{"formula": "MgZn3Si4N8", "sg": "C2", "xc": "PET-OMat-S+D3(BJ) (machine-learned potential)", "transverse speed of sound in a polycrystal [km/s]": 5.040, "elastic Debye temperature [K]": 765.0}